According to r2SCAN+rVV10, a free-standing (210) slab of antipolar orthorhombic (Pbca) ZrO2 with 8 cation layers (reference cell for hkl: 10.1 × 5.3 × 5.1 Å, adsorbate loading per face: 6 H2O per 74 Å²) (remark: not checked against measurements) has an in-plane surface stress τ in the direction of the 5.08 Å cell vector (positive in tension) of -0.18 N/m, a diagonal component of the surface stress tensor perpendicular to the 5.08 Å lattice vector (tension taken as positive) of 0.16 N/m and a magnitude of the surface shear stress along the 5.08 Å cell edge of 0.00 N/m.